DFT results

r2SCAN+rVV10 predicts that AsFO (P2$_1$/c) has an electric field gradient (EFG) V$_{zz}$ at arsenic nuclei of -29.4 ×10²¹ V/m², an EFG asymmetry parameter η at the As site of 0.24, a magnitude of e²qQ/h at the As site of 221 MHz, a highest NQR transition frequency for As of 112 MHz, an electric field gradient (EFG) V$_{zz}$ at oxygen nuclei of 11.8 ×10²¹ V/m² and an EFG asymmetry parameter η at the O site of 0.55.

r2SCAN+rVV10 predicts that BaSrTe$_3$Zn (Pnma) has an a-axis hole mass m$_h$,a of 0.94 m0, a hole eff. mass (c direction) of 1.1 m0 and a m*$_h$,b of 1.2 m0.